First-principles data

compound & system & method & remark & result \\
\hline
low-density amorphous InGaZnO$_4$ (5.24 g/cm³) & Ga atom (neighbours O at 1.83, 1.84 and 1.89 Å; H at 1.59 Å; nearest metal Zn at 3.09 Å; 1.59 Å from the defect) at an O vacancy holding one H (charge -1; as H on metal; the missing O was bonded to 2 In, 1 Ga and 1 Zn; nearest metals Zn at 1.8 Å, Ga at 1.9 Å, In at 2.0 Å, In at 2.6 Å and In at 3.8 Å) & DFT-r2SCAN & such values missed their lab check; a learned potential made the glass; it may ionize in a larger cell; metals trap two of the electrons, and in HSE06 such forms are almost never as stable as charge +1 & ⁷¹Ga C_Q -15.8 MHz; EFG asymmetry parameter η 0.89 \\
Ga$_2$O$_3$ in the amorphous phase & Ga atom (bonded to 5 O at 1.89 to 1.95 Å), quenched structure 1, no defects & r²SCAN with semicore states & such values missed their lab check; a learned potential made the glass & ⁷¹Ga C_Q 13.6 MHz \\
amorphous In-Ga-Zn oxide (In:Ga:Zn = 1:4:1) & Ga atom (bonded to 5 O; 3.99 Å from the defect) at interstitial H (charge -1; as H on metal; nearest metals Zn at 1.6 Å, Ga at 1.8 Å, Ga at 2.7 Å, Ga at 3.4 Å and Ga at 3.4 Å) & HSE06 on r²SCAN geometries & such values missed their lab check; a learned potential made the glass; usually not the lowest form at this charge & ⁷¹Ga C_Q 19.7 MHz \\
amorphous 2:1:1 indium-gallium-zinc oxide & Ga atom (with a share of the trapped electrons; neighbours O at 1.86, 1.91 and 1.97 Å; nearest metal Ga at 2.63 Å; 1.52 Å from the defect) at an O vacancy (charge 0; the missing O was bonded to 2 Ga and 1 Zn; nearest metals Ga at 1.4 Å, Ga at 1.5 Å, Zn at 2.1 Å, Ga at 2.8 Å and Ga at 3.7 Å) & HSE06 on r²SCAN geometries & such values missed their lab check; a learned potential made the glass; the sign means little, as η is near 1 & ⁷¹Ga C_Q 18.9 MHz; EFG asymmetry parameter η 0.96 \\
amorphous In-Ga oxide (In:Ga = 1:1) & Ga atom (with a share of the trapped electrons; neighbours O at 1.84, 1.94, 2.04 and 2.12 Å; nearest metal In at 2.76 Å; 1.73 Å from the defect) at an O vacancy (charge 0; the missing O was bonded to 3 In and 1 Ga; nearest metals Ga at 1.7 Å, In at 2.0 Å, In at 2.5 Å, In at 2.7 Å and In at 3.2 Å) & HSE06 on r²SCAN geometries & such values missed their lab check; a learned potential made the glass; it may ionize in a larger cell & ⁷¹Ga C_Q 13.8 MHz; EFG asymmetry parameter η 0.40 \\
amorphous 1:2:1 indium-gallium-zinc oxide & Ga atom (bonded to 4 O; 2.82 Å from the defect) at interstitial H (charge -1; as H on metal; nearest metals Zn at 1.7 Å, Ga at 1.9 Å, Ga at 2.5 Å, Ga at 2.8 Å and Zn at 3.1 Å) & DFT-r2SCAN & such values missed their lab check; a learned potential made the glass; usually not the lowest form at this charge; includes a lasting rearrangement of the glass; the sign means little, as η is near 1 & ⁷¹Ga C_Q 13.3 MHz; EFG asymmetry parameter η 0.91 \\
amorphous 1:3:2 indium-gallium-zinc oxide & Ga atom (bonded to 4 O; 3.06 Å from the defect) at an O vacancy holding two H (charge +2; as one H on metal and a hydroxyl; the missing O was bonded to 2 In and 1 Ga; nearest metals Ga at 1.9 Å, In at 2.1 Å, In at 2.2 Å, Ga at 3.2 Å and Ga at 3.2 Å) & LAK on r²SCAN geometries & such values missed their lab check; a learned potential made the glass & ⁷¹Ga C_Q 23.3 MHz \\
In-Ga-O in the amorphous phase (In:Ga at. ratio 1:2) & Ga atom (bonded to 4 O at 1.83 to 1.96 Å) (the lower in coupling of 2 such), quenched structure 2, no defects & LAK on r²SCAN geometries & such values missed their lab check; a learned potential made the glass & ⁷¹Ga C_Q 20.7 MHz \\
amorphous 1:1:2 indium-gallium-zinc oxide & Ga atom (bonded to 4 O at 1.81 to 1.89 Å) (the higher in coupling of 2 such), quenched structure 1, no defects & HSE06 on r²SCAN geometries & such values missed their lab check; a learned potential made the glass & ⁷¹Ga C_Q 22.2 MHz \\
amorphous 4:2:3 indium-gallium-zinc oxide & Ga atom (bonded to 5 O; 3.55 Å from the defect) at an O vacancy (charge +2; the missing O was bonded to 2 In and 2 Ga; nearest metals Ga at 2.3 Å, In at 2.3 Å, Ga at 2.6 Å, In at 2.6 Å and In at 3.4 Å) & HSE06 on r²SCAN geometries & such values missed their lab check; a learned potential made the glass & ⁷¹Ga C_Q -22.7 MHz \\
Ga-Zn-O in the amorphous phase (Ga:Zn at. ratio 2:1) & Ga atom (bonded to 4 O; 3.26 Å from the defect) at an O vacancy holding one H (charge +1; as H on metal; the missing O was bonded to 3 Ga; nearest metals Ga at 1.8 Å, Ga at 2.0 Å, Ga at 2.3 Å, Zn at 3.2 Å and Ga at 3.3 Å) & LAK on r²SCAN geometries & such values missed their lab check; a learned potential made the glass & ⁷¹Ga C_Q 13.3 MHz \\